With HSE06 on r²SCAN geometries, we obtain for an O atom (bonded to 1 In, 1 Ga and 2 Zn; 3.83 Å from the defect) at interstitial H (charge -1; as a hydroxyl; nearest metals In at 2.6 Å, Zn at 2.6 Å, Ga at 3.0 Å, Ga at 3.0 Å and Ga at 3.1 Å) in amorphous InGaZnO4 of low density (5.24 g/cm³) (remark: such values missed their lab check; a learned potential made the glass; metals trap two of the electrons, and in HSE06 such forms are almost never as stable as charge +1) a quadrupole coupling C_Q of ¹⁷O of 1.68 MHz.
Calculations on a surface Si atom (bonded to 3 Si, and to Br of the adsorbate; 0.3 Å below the adsorbate-free surface's top heavy atom) beside reacted HBr (split into Br (on Si) and H (on Si)) on clean Si(100)-p(2×2) with buckled dimers (at a coverage of 0.85/nm²) with PBEsol ΔSCF on r²SCAN+rVV10 geometries (remark: its lab check passed, but had no case like this; other products may be lower) yield a core-level Si 2p3/2 binding energy (from the vacuum level of the adsorbate-free surface, calibrated to one measured line) of 105.01 eV and a core-level Si 2p3/2 binding-energy shift (relative to the substrate's own line) of 0.67 eV.
With r2SCAN, we obtain for sulfur replacing nitrogen (S_N) in beta-Si3N4 (N site with Si coordination number 3 and average bond distance 1.74 Å, supercell moment 1 μB for charge -2, 0 μB for charge -3, metastable atomic arrangement for charge -2) (remark: it has rearranged away from the named sites; one charge is never the lowest (negative U); this method missed its lab check) a transition level above valence band (-2/-3) of 3.57 eV and a transition level below conduction band (-2/-3) of 1.42 eV.
With rev-vdW-DF2, we obtain for CH3CCC(CH3)O/RuSi(110) (CsCl-type, Ru/Si-terminated) a zero-point energy change on adsorption of 0.06 eV, a net Bader charge on the adsorbate of -1.49 e, a work function change on adsorption (one adsorbate per 0.97 nm²) of -0.89 eV and a highest harmonic wavenumber of the adsorbate of 3052 cm-1.